{"formula": "HfSiC2", "sg": "P3m1", "xc": "PET-OMAD-S (machine-learned potential)", "bulk modulus [GPa]": 167}
{"formula": "3C-silver", "xc": "PET-OMAD-S (machine-learned potential)", "bulk modulus [GPa]": 112, "experiment": "bulk modulus = 103.6 GPa"}
{"formula": "lonsdaleite silicon", "case": "+2% (0001) biaxial strain", "xc": "PBEsol", "bulk modulus [GPa]": 81, "experiment": "unstrained Si (cubic diamond, Fd-3m): bulk modulus = 98 GPa (298 K)"}
{"formula": "NiAgRu2", "sg": "P4/mmm", "xc": "PET-OMat-S (machine-learned potential)", "bulk modulus [GPa]": 206}
{"formula": "BeHgS2", "sg": "R3m", "case": "+3.6% uniaxial strain along [0001]", "xc": "PBEsol", "bulk modulus [GPa]": 65}
{"formula": "CdHgZnTe3", "sg": "P3m1, No. 156", "xc": "PET-OMAD-S (machine-learned potential)", "bulk modulus [GPa]": 43}
{"formula": "ScGaN2", "sg": "P3m1", "case": "-2% biaxial strain in the (0001) plane", "xc": "PBEsol", "bulk modulus [GPa]": 173}
{"formula": "TiNbC", "sg": "P3m1, No. 156", "xc": "PET-MAD-S 1.6 (machine-learned potential)", "remark": "doubtful: the cell is unstable against strain in DFT", "bulk modulus [GPa]": 166}
{"formula": "Cu3Rh", "sg": "Pm-3m, No. 221", "xc": "PBE", "bulk modulus [GPa]": 160}
{"formula": "Rb4BrF3", "sg": "Pm-3m, No. 221", "xc": "PET-OMAD-S (machine-learned potential)", "bulk modulus [GPa]": 23}
{"formula": "rutile iridium oxide", "case": "pressurized to 3 GPa", "xc": "PBEsol", "bulk modulus [GPa]": 315}
{"formula": "PtCuAl2", "sg": "P3m1, No. 156", "xc": "PBEsol", "bulk modulus [GPa]": 137}